Simulation summary

compound, space group, system, theory, remark, result
monoclinic S4SnV, P2_1/c, "(001) surface plane, 12.4 Å thick film", vdW-DF-cx, -, N(E) within ~0.2 eV of EF 0.368 states/eV per atom; spin polarization near the Fermi level 26.46 %; largest local magnetic moment (spin contribution) 1.555 μ_B
orthorhombic Ba3Ge4, Immm, "(010) surface plane, 12.4 Å thick film", optB88-vdW, -, N(E) within ~0.2 eV of EF 0.494 states/eV per atom
tetragonal PtRu, P4/mmm, "(110) surface plane, 5.7 Å thick film", WC+SOC, -, N(E) within ~0.2 eV of EF 1.396 states/eV per atom
hexagonal Al3Ge2La3Rh, P-62m, "(10-10) surface plane, 12.5 Å thick film", DFT (r2SCAN), -, N(E) within ~0.2 eV of EF 0.486 states/eV per atom
La2Ir, P-3m1, "(10-10) surface, 14.6 Å film", DFT (r2SCAN), -, N(E) within ~0.2 eV of EF 0.959 states/eV per atom
tetragonal Co4Cu, I4/m, "(110) surface plane, 11.7 Å thick film", DFT-PBEsol, -, N(E) within ~0.2 eV of EF 1.007 states/eV per atom; spin polarization near the Fermi level -66.87 %; largest local magnetic moment (spin contribution) 1.939 μ_B
CuInRhZr, -, "(110) film, ≈9 Å thick, Cu → Au substitution at the outermost Cu sites", DFT (LDA), -, N(E) within ~0.2 eV of EF 0.692 states/eV per atom
Ni4CuAl3, P4/mmm, "(110) surface, 8.1 Å film", DFT-PBEsol, -, N(E) within ~0.2 eV of EF 0.577 states/eV per atom
monoclinic Co2Fe, C2/m, -, SOGGA, -, N(E) within ~0.2 eV of EF 0.927 states/eV per atom; spin polarization near the Fermi level -67.48 %; largest local magnetic moment (spin contribution) 2.605 μ_B
rhombohedral Al2Ti3W3, R32, "(10-10) surface plane, 8.2 Å thick film", DFT (r2SCAN), -, N(E) within ~0.2 eV of EF 0.870 states/eV per atom
tetragonal Ca2MgSr2, I4/mmm, "(110) surface plane, 8.8 Å thick film", hybrid DFT (HSE06), doubtful, N(E) within ~0.2 eV of EF 0.958 states/eV per atom
tetragonal Ag2MgPt5, I4/mmm, "(100) surface plane, 7.9 Å thick film", DFT-PBEsol, -, N(E) within ~0.2 eV of EF 0.849 states/eV per atom
tetragonal PdSc2Zr, P4/mmm, "(110) surface plane, 4.6 Å thick film", DFT (r2SCAN), -, N(E) within ~0.2 eV of EF 1.200 states/eV per atom
Ca2ScPd3, -, "(101) film, about 10 Å thick (on the ordered crystal's own axes), with Li for the outermost Ca", hybrid DFT (HSE06), -, N(E) within ~0.2 eV of EF 0.399 states/eV per atom
tetragonal BiSb4Sn5, I4/mmm, -, DFT-PBEsol, -, N(E) within ~0.2 eV of EF 0.549 states/eV per atom
CuAu-type BiLi, -, "(110) surface plane, 11.8 Å thick film", DFT-PBEsol, -, N(E) within ~0.2 eV of EF 0.389 states/eV per atom
tetragonal Ga2YZn2, I4/mmm, "(100) surface plane, 10.1 Å thick film", hybrid DFT (HSE06), doubtful, N(E) within ~0.2 eV of EF 0.435 states/eV per atom
hexagonal C2N2Nb3Ta, P-6m2, "(11-20) surface plane, 4.5 Å thick film", DFT (r2SCAN), -, N(E) within ~0.2 eV of EF 0.666 states/eV per atom
cubic SnTa, P2_13, -, r²SCAN+SOC, -, N(E) within ~0.2 eV of EF 0.336 states/eV per atom
AlAu2, -, "(001) film, thickness: approx. 11 Å", DFT (r2SCAN), -, N(E) within ~0.2 eV of EF 0.280 states/eV per atom
IrB, P-6m2, "(11-20) surface, 13.6 Å film", optB86b-vdW, -, N(E) within ~0.2 eV of EF 0.449 states/eV per atom
trigonal AlLa2Pd6, P-3m1, -, HSE12s, -, N(E) within ~0.2 eV of EF 0.248 states/eV per atom
orthorhombic NiPTa, Pnma, "(010) surface plane, 3.6 Å thick film", HISS+SOC, -, N(E) within ~0.2 eV of EF 0.185 states/eV per atom
InZnZr2, -, "(100) film, ~11 Å thick ({110} of the parent tetragonal lattice), outermost In replaced by Cd", DFT-PBEsol, -, N(E) within ~0.2 eV of EF 1.135 states/eV per atom